Simulation summary

Task: estimate the PBEsol result for a (110) surface slab of iron (Fe) (around 11 angstroms thick, outermost iron swapped out for palladium) (remark: doubtful).
Answer: avg. NN distance rNN 2.399 Å, vertical height h between the lowest and highest atoms 10.17 Å and first-neighbor distance from a substitutional site to the film's host atoms 2.554 Å

Q: What does r2SCAN give for the (11-20) face of lead(II) sulfide (PbS) (P63mc, hexagonal) (film thickness 4.1 Å)?
A: The avg. NN distance rNN is 2.677 Å, the slab thickness d between the centres of the outermost atoms is 1.944 Å and the minimum nearest-neighbour distance is 2.677 Å.

Task: estimate the PBE result for the (100) surface of CsO3Cl (Pmn21) (9.8 Å film).
Answer: avg. NN distance rNN 1.843 Å, slab thickness d between the centres of the outermost atoms 8.581 Å and minimum nearest-neighbour distance 1.506 Å

Q: What does r²SCAN+D3(BJ) give for a nanosheet of BiAgOCl2 (Cmcm, orthorhombic) (1-layer)?
A: The avg. NN distance rNN is 2.421 Å, the vertical height h between the lowest and highest atoms is 5.026 Å, the a-axis lattice constant is 3.543 Å and the lattice constant b is 8.671 Å.

Q: What does PBEsol give for the (11-20) surface of In2NAs (P3m1) (3.9 Å film)?
A: The avg. NN distance rNN is 2.184 Å, the slab thickness d between the centres of the outermost atoms is 3.199 Å and the minimum nearest-neighbour distance is 2.049 Å.

Task: estimate the PBE result for the SnNi2LaSi(100) surface (I4mm, tetragonal) (film thickness 6.4 Å).
Answer: avg. NN distance rNN 2.441 Å, slab thickness d between the centres of the outermost atoms 5.054 Å and minimum nearest-neighbour distance 2.193 Å

Q: What does r2SCAN give for the (100) surface of TiTaGe2Si2 (C2) (4.3 Å film)?
A: The avg. NN distance rNN is 2.583 Å, the slab thickness d between the centres of the outermost atoms is 3.112 Å and the minimum nearest-neighbour distance is 2.554 Å.

Q: What does r2SCAN give for the TiWO4(100) surface (Pmn21, orthorhombic) (film thickness 5.7 Å)?
A: The avg. NN distance rNN is 1.849 Å, the slab thickness d between the centres of the outermost atoms is 4.670 Å and the minimum nearest-neighbour distance is 1.767 Å.

Task: estimate the r2SCAN result for the A-lanthana(0001) surface (film thickness 6.0 Å).
Answer: avg. NN distance rNN 2.424 Å, slab thickness d between the centres of the outermost atoms 4.219 Å and minimum nearest-neighbour distance 2.349 Å

Task: estimate the PBEsol result for the PbSnSi4Ge6(010) surface (Cm, monoclinic) (film thickness 6.1 Å).
Answer: avg. NN distance rNN 2.467 Å, slab thickness d between the centres of the outermost atoms 5.072 Å and minimum nearest-neighbour distance 2.369 Å

Q: What does PBE give for the ZnPdSrSi2(100) surface (I-4m2, tetragonal) (film thickness 8.5 Å)?
A: The avg. NN distance rNN is 2.595 Å, the slab thickness d between the centres of the outermost atoms is 6.643 Å and the minimum nearest-neighbour distance is 2.406 Å.

Q: What does r2SCAN give for the Li2ClF(110) surface (P4/mmm, tetragonal) (film thickness 11.8 Å)?
A: The avg. NN distance rNN is 2.142 Å, the slab thickness d between the centres of the outermost atoms is 10.08 Å and the minimum nearest-neighbour distance is 1.858 Å.

Task: estimate the PBEsol result for the Ga3Pt2(0001) surface (P-3m1, trigonal) (film thickness 15.6 Å).
Answer: avg. NN distance rNN 2.559 Å, slab thickness d between the centres of the outermost atoms 14.06 Å and minimum nearest-neighbour distance 2.493 Å

Q: What does PBE+D3(BJ) give for a nanosheet of CdCaBr4 (P2/m, monoclinic) (thickness of 2 layers)?
A: The avg. NN distance rNN is 2.824 Å, the vertical height h between the lowest and highest atoms is 9.556 Å and the mean interlayer distance is 6.332 Å.

Q: What does PBE give for the ordered InP0.5As0.5(11-20) surface (P3m1, trigonal) (film thickness 6.4 Å)?
A: The avg. NN distance rNN is 2.581 Å, the slab thickness d between the centres of the outermost atoms is 4.857 Å and the minimum nearest-neighbour distance is 2.525 Å.

Q: What does PBEsol give for the hcp magnesium metal(0001) surface (P63/mmc, hexagonal) (film thickness 12.8 Å)?
A: The avg. NN distance rNN is 3.179 Å, the slab thickness d between the centres of the outermost atoms is 10.44 Å and the minimum nearest-neighbour distance is 3.179 Å.

Task: estimate the PBE result for the (11-20) surface of Al2AsSb (R3m) (4.2 Å film).
Answer: avg. NN distance rNN 2.483 Å, slab thickness d between the centres of the outermost atoms 2.934 Å and minimum nearest-neighbour distance 2.420 Å

Q: What does PBE give for the (110) surface of In2Si2O7 (C2/m) (15.7 Å film)?
A: The avg. NN distance rNN is 1.733 Å, the slab thickness d between the centres of the outermost atoms is 14.84 Å and the minimum nearest-neighbour distance is 1.624 Å.

Q: What does PBEsol give for the fluorite-type nickel disilicide(111) surface (film thickness 18.7 Å)?
A: The avg. NN distance rNN is 2.323 Å, the slab thickness d between the centres of the outermost atoms is 16.91 Å and the minimum nearest-neighbour distance is 2.296 Å.

Task: estimate the PBE+D3(BJ) result for a nanosheet of ordered Hf0.5Zr0.5S3 (Pm, monoclinic) (1-layer).
Answer: avg. NN distance rNN 2.344 Å, vertical height h between the lowest and highest atoms 5.891 Å, a-axis lattice constant 3.593 Å and lattice constant b 5.076 Å

Task: estimate the rVV10 result for a nanosheet of SnTiSe4 (P2/m, monoclinic) (thickness of 4 layers).
Answer: avg. NN distance rNN 2.634 Å, vertical height h between the lowest and highest atoms 21.41 Å and mean interlayer distance 6.070 Å

Q: What does PBEsol give for the (001) face of rutile (titania) (film thickness 5.9 Å)?
A: The avg. NN distance rNN is 1.792 Å, the slab thickness d between the centres of the outermost atoms is 4.649 Å and the minimum nearest-neighbour distance is 1.771 Å.

Q: What does PBEsol give for the orthorhombic nickel germanide(001) surface (Pnma, orthorhombic) (film thickness 8.6 Å)?
A: The avg. NN distance rNN is 2.334 Å, the slab thickness d between the centres of the outermost atoms is 7.480 Å and the minimum nearest-neighbour distance is 2.323 Å.

Task: estimate the PBE result for the (010) surface of AuCuSn2 (Imm2) (16.0 Å film).
Answer: avg. NN distance rNN 2.679 Å, slab thickness d between the centres of the outermost atoms 15.76 Å and minimum nearest-neighbour distance 2.500 Å